RPBE ΔSCF on r²SCAN+rVV10 geometries run on bare (111)-oriented iridium surface, C atom (in C14H17Ru; bonded to H and C, and to 2 Ir of the surface) of reacted Ru(EtCp)2 (split into C14H17Ru (on Ir) and H (on Ir)), coverage 0.98 per nm² (remark: not checked against measurements; other products may be lower) finished: ΔEB(C 1s) after adding the work function Φ of the adsorbate-free surface, relative to C bound to H, 2 C and Ru in gaseous (EtCp)2Ru (1.43, 1.43 and 2.18 Å from its non-H neighbors) = -0.62 eV
RPBE on rescaled rev-vdW-DF2 geometries run on Ta replacing one Si atom at a depth of 3.5 Å in Ni-terminated δ-Ni2Si(100), axes b < a < c (remark: the same calculation in rev-vdW-DF2 missed its lab check on pure metals; the clean slab may be magnetic; metastable, as a structure with a displaced host atom lies lower) finished: E_sub (Ta replacing Si, solid Ta and Si as references) = 1.59 eV
transition-state theory on rev-vdW-DF2//r²SCAN+rVV10 run on W (110), bare, reaction MoF6 → MoF5* + F* at a full inhibitor layer of pyridine (bound by pyridine → C5H4N* + ½ H2; 4.7 per nm²), 1.48 nm² cell, gas at 10 Pa (remark: not checked against measurements; each molecule is taken to wait as the bound ion; from a constrained structure, not a true saddle; other bonds change too; the adsorbed precursor is ionized, so this holds only at about one per cell; the inhibitors move aside, over an unknown barrier; the top may be a constrained point on the way into the layer; with estimated vibrations) finished: Arrhenius Ea of the reaction from the adsorbed state at 400 °C = 1.61 eV, log10 of the rate constant from the adsorbed state in s⁻¹ at 400 °C = 0.1, log10 of the gross forward rate per site in s⁻¹ at 400 °C, not corrected for the reverse reaction = 0.1
DD-PBE0 on HSE06 geometries run on InGaZnO4 (IGZO) (space group P2/m, no. 10), zinc divacancy (V_Zn–V_Zn), Ga and Zn ordered in rows, charge -1, spin 1/2, about C1 symmetry, nucleus: In with 6 O at 2.08 to 2.27 Å, 2.27 Å from the atom with the most spin (remark: the isotropic part lacks core polarization) finished: isotropic part of the ¹¹⁵In hyperfine interaction = -46.2 MHz, anisotropic ¹¹⁵In hyperfine interaction constant b (A∥ = a + 2b) = 2.30 MHz
DFT-LDA run on monolayer SnTe in the SnS structure, at +4% strain along the armchair axis with the other axis held, relaxed from a polar start (remark: not checked against measurements) finished: valence-band maximum (VBM) vs. vacuum above the slab = -4.264 eV, conduction band minimum relative to the top vacuum level = -3.749 eV
RPBE//rev-vdW-DF2 run on c-CH(SiI3)CHCHCHCH on NiSi(111) with mixed Ni/Si termination (remark: the same calculation in rev-vdW-DF2 missed its lab check) finished: energy of adsorption (negative = exothermic) = -0.52 eV, formation energy relative to HI(g), SiH4(g), CH4(g) and H2(g) = 4.35 eV
HSE06-D3(BJ)//r²SCAN+rVV10 with a ωB97M-V cluster correction run on Cl-terminated Si(100)-(2×1) (one Cl per dimer atom), etch step (*Si)2(*SiCl)SnCl + HCl(g) → (*Si)2SnCl2 + *SiHCl (HCl breaking the Sn-Si dimer bond; Sn in place of the reacting Si atom), 1.18 nm² cell (remark: r2SCAN+rVV10 missed its lab check on barriers) finished: Ea (from the adsorbed state) = 1.93 eV, barrier height relative to the separated reactants = 1.75 eV, Ea,rev = 1.60 eV
ωB97X-D3(BJ) run on gaseous GeEt, name: ethylgermanium finished: zero-point energy correction = 1.722 eV, lowest vibrational frequency in the harmonic approximation = 117 cm-1, harmonic wavenumber of the highest-frequency mode = 3124 cm-1
HSE06 on r²SCAN geometries run on amorphous indium gallium zinc oxide with an atomic ratio of In:Ga:Zn = 1:2:1, In atom (bonded to 5 O; to 6 O without the defect; 3.83 Å from the defect) at interstitial H (charge -1; as a hydroxyl; nearest metals Ga at 2.3 Å, In at 2.5 Å, Ga at 2.6 Å, In at 2.8 Å and Ga at 2.9 Å) (remark: such values missed their lab check, which had only other elements; a learned potential made the glass; it may ionize in a larger cell; metals trap two of the electrons, and in HSE06 such forms are almost never as stable as charge +1; includes a lasting rearrangement of the glass) finished: nuclear quadrupole interaction constant C_Q(¹¹⁵In) = 191 MHz
RPBE//rev-vdW-DF2 run on loss of the CH3NC(CH3)NCH2 ligand from Ru(CH3NC(CH3)NCH2)* to the Ru(0001) surface, leaving Ru* finished: activation energy from the adsorbed reactant = 0.81 eV
r2SCAN meta-GGA run on WSi2 (space group I4/mmm), C11b structure, under a constant hydrostatic pressure of 8 GPa, in tension along [100], other stresses relaxed, stress and strain counted from the hydrostatic state finished: volumetric strain at a tensile strain of 1% = 0.6 %, volumetric strain at a tensile strain of 2.5% = 1.5 %, volumetric strain at a tensile strain of 5% = 3.0 %, volumetric strain at a tensile strain of 7.5% = 4.5 %, volumetric strain at a tensile strain of 10% = 5.9 %, volumetric strain at a tensile strain of 12.5% = 7.4 %
r2SCAN meta-GGA run on amorphous GaZnO_x (Ga/Zn = 1/1), H atom (neighbours Zn at 1.68 Å (which has 5 O); nearest O at 2.38 and 2.49 Å) with the most spin in its sphere at interstitial H (charge 0; as H on metal; nearest metals Zn at 1.7 Å, Zn at 2.4 Å, Ga at 2.6 Å, Zn at 2.9 Å and Ga at 3.0 Å) (remark: a learned potential made the glass; this form is never the stable one in HSE06) finished: atomic s spin population ρs in the PAW sphere = 0.236 electrons